NbFeSb(110)/cubic ZrO2(110) heterostructure
functional: r2SCAN+rVV10 with HSE06 band edges
valence offset (film less substrate): 3.18 eV
conduction offset (film less substrate): -0.56 eV